Crystal, Space group, Method, Incompressibility [GPa]
Y4CTe2, C2/m, r2SCAN+rVV10, 68
Sn4Al3MgBa2, P-4m2, r²SCAN, 46
CuCoZr4As2, Pm, r²SCAN, 141
Pt3Pd2La, P6/mmm, r²SCAN, 175
Cu4Te5O12Cl4, P4/n, r²SCAN, 50
SnGa2Ir2RhY3, Amm2, r²SCAN, 124
AlFeY2C, P4/mmm, r²SCAN, 93
Fe7Sb10O18Cl8, P-1, r2SCAN+U+rVV10, 35